Q: What does r²SCAN+rVV10 give for thortveitite-type cadmium pyrovanadate?
A: The E_form is -2.19 eV/atom.

Task: estimate the DFT-PBEsol result for a (001) slab of Al4Ni3 [#12] (9.0 Å film).
Answer: surface energy γ 1.63 J/m²

Q: What does DFT-PBEsol give for a (100) slab of TaVO4 [#119] (7.7 Å film)?
A: The WF is 4.41 eV.

Task: estimate the DFT (LDA) result for a selenium dopant on an antimony site (SeSb) in GaInSbAs [#156] (11.1% Se).
Answer: length of lattice vector a 4.253 Å, c lattice constant 7.047 Å, average bond length at the dopant site (4 nearest neighbors) 2.656 Å and per-atom volume change ΔV/V0 -0.565 %